First-principles data

When SiHBr2(a) → SiBr2(a) + H(a) on the Si-terminated (110) face of Mo5Si3 is calculated with rev-vdW-DF2, the stretched Si-H bond length in the TS geometry (bond breaking) is 2.78 Å, the modulus of the imaginary harmonic frequency of the transition structure on a rigid slab is 630 cm-1, the Q_ads^TS (Bader, net) is -0.82 e and the ΔZPE‡ (forward) is -0.06 eV.
We ran rev-vdW-DF2 on SiH2I2* dissociation to SiHI2* and H* on the Co/Si-terminated CoSi(100) surface at a preadsorbed Co coverage of 20.5 nm⁻² (lateral cell area: 1.17 nm²) (remark: the saddle is mainly another motion than the bond's breaking; further bonds break past the saddle) and found that its stretched Si-H bond length in the TS geometry (bond breaking) is 1.50 Å, its modulus of the imaginary harmonic frequency of the transition structure on a rigid slab is 119 cm-1, its Q_ads^TS (Bader, net) is 0.00 e and its ΔZPE‡ (forward) is -0.03 eV.
When SiH3CH3(a) → SiH2CH3(a) + H(a) on Si-terminated TaSi2(10-12) predosed to a coverage of 9.2 Cl atoms/nm² (lateral cell area: 1.53 nm²) is calculated with rev-vdW-DF2 (remark: the layer has a lower arrangement that the search missed; the surface itself rearranges; the layer rearranges into a higher form than its reference, and a lower one may exist; may include a further rebuilding of the surface; the layer is metastable), the stretched Si-H bond length in the TS geometry (bond breaking) is 1.97 Å, the modulus of the imaginary harmonic frequency of the transition structure on a rigid slab is 125 cm-1, the Q_ads^TS (Bader, net) is -0.19 e and the ΔZPE‡ (forward) is -0.01 eV.
We ran rev-vdW-DF2 on the decomposition of adsorbed Si3H8 to adsorbed SiH3SiHSiH3 and adsorbed H on silicon-terminated HfSi(210) (indexed with b < c < a) (remark: the barrier may be too low, as DFT didn't follow the whole path) and found that its stretched Si-H bond length in the TS geometry (bond breaking) is 2.16 Å, its modulus of the imaginary harmonic frequency of the transition structure on a rigid slab is 645 cm-1, its Q_ads^TS (Bader, net) is -1.25 e and its ΔZPE‡ (forward) is -0.08 eV.
When the reaction SiH3Cl* → SiH2Cl* + H* on Ru/Si-terminated CsCl-type RuSi(110) precovered with 2.1 tmm per nm² (0.97 nm² cell, tmm: trimethylenemethane) is calculated with rev-vdW-DF2, the stretched Si-H bond length in the TS geometry (bond breaking) is 3.29 Å, the modulus of the imaginary harmonic frequency of the transition structure on a rigid slab is 494 cm-1, the Q_ads^TS (Bader, net) is -0.15 e and the ΔZPE‡ (forward) is -0.06 eV.
We ran rev-vdW-DF2 on the splitting of surface-bound Si2H6 into surface-bound SiH3SiH2 and H on the Ni/Si-terminated (111) face of NiSi already carrying 1.7 CH2CHCH2 adsorbates per square nanometer (lateral cell area: 1.16 nm²) and found that its stretched Si-H bond length in the TS geometry (bond breaking) is 1.62 Å, its modulus of the imaginary harmonic frequency of the transition structure on a rigid slab is 80 cm-1, its Q_ads^TS (Bader, net) is -0.16 e and its ΔZPE‡ (forward) is -0.06 eV.
We ran rev-vdW-DF2 on the surface reaction SiH3CH2CHCH2_ads → SiH2CH2CHCH2_ads + H_ads on CoSi2(110), Co/Si termination (remark: it probably has a faster way to split; the saddle is mainly another motion than the bond's breaking) and found that its stretched Si-H bond length in the TS geometry (bond breaking) is 1.52 Å, its modulus of the imaginary harmonic frequency of the transition structure on a rigid slab is 24 cm-1, its Q_ads^TS (Bader, net) is -0.16 e and its ΔZPE‡ (forward) is -0.03 eV.
When SiH3CH3* → SiH2CH3* + H* on Si-terminated C54-TiSi2(111) with 8.8 Br/nm² preadsorbed (lateral cell area: 1.36 nm²) is calculated with rev-vdW-DF2 (remark: the layer has a lower arrangement that the search missed; the surface itself rearranges; the search may have missed a lower arrangement of the layer; may include a further rebuilding of the surface; the layer is metastable), the stretched Si-H bond length in the TS geometry (bond breaking) is 1.86 Å, the modulus of the imaginary harmonic frequency of the transition structure on a rigid slab is 723 cm-1, the Q_ads^TS (Bader, net) is -0.21 e and the ΔZPE‡ (forward) is -0.05 eV.